DFT results

- SiO2(101) surface (α-cristobalite) bearing 4.9 OH/nm² as single silanols, reaction Hf-O-H* + LaCp3 → Hf-O-La(C5H5)2* + CpH (next cycle's ligand exchange; following O-H* + HfCl4 → O-HfCl3* + HCl and then O-HfCl3* + H2O → O-HfCl2(OH)* + HCl and then O-HfCl2(OH)* + H2O → O-HfCl(OH)2* + HCl and then O-HfCl(OH)2* + H2O → O-Hf(OH)3* + HCl; the grafted Hf is bonded to one O and one OH of the surface), 1.63 nm² supercell: transition-state theory on HSE06-D3(BJ)//r2SCAN+rVV10 (remark: r2SCAN+rVV10 missed its lab check on barriers; the products lie above the transition state) log10(k/s⁻¹) from the adsorbed state at 100 °C 3.3, log10(k/s⁻¹) from the adsorbed state at 200 °C 5.2, log10(k/s⁻¹) from the adsorbed state at 300 °C 6.5, log10(k/s⁻¹) from the adsorbed state at 400 °C 7.4
- silicon (100)-(2×1) surface, dimer dangling bonds each saturated by one H, reaction Si-H* + ZrCl4 → Si-ZrCl3* + HCl (ligand exchange on a hydrogen-ended surface), 1.18 nm² supercell: transition-state theory on ωB97M-V//r2SCAN+rVV10 (remark: not checked against measurements; the products lie above the transition state) log10(k/s⁻¹) from the adsorbed state at 300 °C -2.2, log10(k/s⁻¹) from the adsorbed state at 400 °C 0.1
- hydroxylated α-Al2O3(0001), with 15.3 bridging OH per nm², reaction O-SiMe2(NMe2)* + H2O → O-SiMe2(OH)* + HNMe2 (co-reactant's ligand exchange; following O-H* + SiMe2(NMe2)2 → O-SiMe2(NMe2)* + HNMe2; the grafted Si is bonded to one O of the surface), 1.37 nm² cell: transition-state theory on r2SCAN+rVV10 (remark: this method missed its lab check on barriers) log10(k/s⁻¹) from the adsorbed state at 300 °C -2.5, log10(k/s⁻¹) from the adsorbed state at 400 °C -0.4
- Ge-terminated Si(001)-(2×1), clean apart from the reaction site, with Ge as the top atomic layer, reaction BCl* → B* + Cl* (decomposition of an adsorbed fragment; the group's Cl moves to a surface Ge atom that is three or more bonds from its site) bridging neighbouring atoms of two dimers in one row (Ge and Ge), 2.36 nm² supercell: transition-state theory on HSE06-D3(BJ)//r2SCAN+rVV10 (remark: r2SCAN+rVV10 missed its lab check on barriers; the surface rearranged as it relaxed) log10 of the rate constant in s⁻¹ at 400 °C 2.5, log10 of the rate constant in s⁻¹ at 600 °C 4.9, log10 of the rate constant in s⁻¹ at 800 °C 6.5, log10 of the rate constant in s⁻¹ at 1000 °C 7.5
- GaN(10-10), outermost Ga atoms each bonded to one NH2, outermost N atoms each bonded to one H, reaction N-H* + MoO2Cl2 → N-MoO2Cl* + HCl (first ligand exchange), 0.99 nm² supercell: transition-state theory on rev-vdW-DF2//r2SCAN+rVV10 (remark: r2SCAN+rVV10 missed its lab check on barriers; a higher saddle may lie on the way; the products lie above the transition state) log10(k/s⁻¹) from the adsorbed state at 100 °C 5.3, log10(k/s⁻¹) from the adsorbed state at 200 °C 6.8, log10(k/s⁻¹) from the adsorbed state at 300 °C 7.7, log10(k/s⁻¹) from the adsorbed state at 400 °C 8.4
- hydroxylated (-111) surface of monoclinic HfO2, with 2.3 terminal OH, 2.3 bridging OH and 2.3 H2O per nm², etch step *Hf + *OH + HF(g) → *Hf-F + H2O(g) (HF turning OH into H2O), 1.31 nm² supercell: transition-state theory on r2SCAN+rVV10 (remark: not checked against measurements; the products lie above the transition state) log10(k/s⁻¹) from the adsorbed state at 25 °C 11.1, log10(k/s⁻¹) from the adsorbed state at 250 °C 11.6, log10(k/s⁻¹) from the adsorbed state at 600 °C 11.9
- clean Si(001)-(2×1) under +1.5% biaxial strain, reaction P (adatom) + Si (top layer) → P (top layer) + Si (adatom) (an adatom's exchange into the top layer), 2.44 nm² supercell: transition-state theory on rev-vdW-DF2//r2SCAN+rVV10 (remark: not checked against measurements; a bare dimer is flat rather than buckled in some state; on this stretched face a flat dimer may be lower) log10 of the rate constant in s⁻¹ at 400 °C 6.8, log10 of the rate constant in s⁻¹ at 600 °C 8.2, log10 of the rate constant in s⁻¹ at 800 °C 9.1, log10 of the rate constant in s⁻¹ at 1000 °C 9.7
- otherwise clean Ge(001)-(2×1) surface, reaction SiH2Cl* → SiH2* + Cl* (decomposition of an adsorbed fragment; the group's Cl moves to a surface Ge atom that is bonded to its site, and its Si atom bonds to a surface Ge atom that is bonded to its site) at neighbouring atoms of two dimers in one row (Ge-SiH2Cl and Ge-Cl), 2.56 nm² supercell: transition-state theory on RPBE//r2SCAN+rVV10 (remark: r2SCAN+rVV10 missed its lab check on barriers) log10 of the rate constant in s⁻¹ at 300 °C 6.2, log10 of the rate constant in s⁻¹ at 400 °C 7.2, log10 of the rate constant in s⁻¹ at 500 °C 7.8
- a-InGaZnO4 surface, OH coverage 6.9 nm⁻², reaction O-Ga(NMe2)2* + H2O → O-Ga(NMe2)(OH)* + HNMe2 (co-reactant's ligand exchange; following O-H* + Ga(NMe2)3 → O-Ga(NMe2)2* + HNMe2; the grafted Ga is bonded to one O and one OH of the surface), 1.16 nm² supercell: transition-state theory on rev-vdW-DF2//r2SCAN+rVV10 (remark: r2SCAN+rVV10 missed its lab check on barriers; a higher saddle may lie on the way; a lower path may exist; one patch of a glass that a learned potential made) log10(k/s⁻¹) from the adsorbed state at 300 °C 7.7, log10(k/s⁻¹) from the adsorbed state at 400 °C 8.4
- β-Si3N4 (0001) surface with NH2 and NH densities of 6.0 and 6.0 nm⁻², respectively, reaction N-Hf(NH2)(NEtMe)2* + NH3 → N-Hf(NH2)2(NEtMe)* + HNEtMe (co-reactant's ligand exchange; following N-H* + Hf(NEtMe)4 → N-Hf(NEtMe)3* + HNEtMe and then N-Hf(NEtMe)3* + NH3 → N-Hf(NH2)(NEtMe)2* + HNEtMe; the grafted Hf is bonded to one NH and one NH2 of the surface), 1.50 nm² supercell: transition-state theory on rev-vdW-DF2//r2SCAN+rVV10 (remark: r2SCAN+rVV10 missed its lab check on barriers; the products lie above the transition state) log10(k/s⁻¹) from the adsorbed state at 300 °C 6.4, log10(k/s⁻¹) from the adsorbed state at 400 °C 7.3